First-principles data

* tetragonal rutile SnO2, Nb-for-Sn substitution (NbSn), in the q = +1 charge state: DFT (r2SCAN) O Bader charge averaged over 6 atoms located 2.0 Å from the center of the defect -1.25 e, Sn Bader charge averaged over 2 atoms located 3.2 Å from the center of the defect 2.58 e, O Bader charge averaged over 4 atoms located 3.6 Å from the center of the defect -1.28 e, Sn Bader charge averaged over 3 atoms located 3.7 Å from the center of the defect 2.58 e
* polar Pca2₁ phase of ZrO2 with 3.12 cat.% Sr and compensating vacancies on 1.56% of O sites, (001) epitaxial film, +1% biaxial strain, alloy modeled by one Zr31SrO63 SQS: r2SCAN+rVV10 (remark: not checked against measurements) tr(ε^S)/3 (static, relative) 26.3, ε_zz^S (static, z along the film normal) 28.5, average ion-clamped dielectric constant ε_∞ 4.99, static dielectric constant along the long a axis at fixed strain 22.3, static dielectric tensor component ε_22 at constant strain 28.2, static dielectric constant parallel to the polarization axis c at constant strain 28.5
* wet-chemical oxidation of SiGe by aqueous H2O2 as modeled at the Ge-Ge bond of the Ge(SiH3)2(OH)-GeH3 cluster, 3 additional explicit water molecules, 1 M etchant, single-step oxidation: ωB97M-V/SMD//B3LYP-D4 (remark: this method missed its lab check; B3LYP-D4 and ωB97M-V disagree, so the saddle may be misplaced; probably too high, as this functional overestimates saddles with a long O-O bond; ωB97M-V's barriers for Ge and SiGe are far above those from measured etch rates) Gibbs free energy barrier at 25 °C (largest rise from the reactants or any preceding minimum) 163.4 kJ mol⁻¹, log10 of the Eyring rate constant per bond (s⁻¹) at 25 °C and 1 M etchant -15.8, log k_2 (Eyring, per bond, k_2 in M⁻¹ s⁻¹, 25 °C, infinite dilution) -15.8
* gaseous RhS2⁻, singlet, anion of: rhodium disulfide: ωB97X-D3(BJ) (remark: a ground state's spin is unsure; lacks the spin-orbit correction) distance between the central Rh atom and a coordinating S atom 2.069 Å, ∠S–Rh–S 129 degrees